Computed values

Calculations on a carbon–silicon divacancy (V$_\text{C}$–V$_\text{Si}$) in 3C-SiC (F-43m) (3C phase, -1 charge state, spin-1/2 state, near-Cs symmetry) with r2SCAN on HSE06 geometries yield a total spin population on the C atoms of 0.98 electrons and a total spin population on the Si atoms of 0.01 electrons.
Calculations on the carbon–carbon complex (C$_\text{O}$–C$_\text{Si}$) in low quartz (SiO$_2$) (spin-1/2 center with charge -1 and roughly C1 symmetry) with PBEsol on HSE06 geometries (remark: this charge is never the stable one) yield a total spin population on the C atoms of 0.79 electrons, a total spin population on the O atoms of 0.17 electrons and a total spin population on the Si atoms of 0.04 electrons.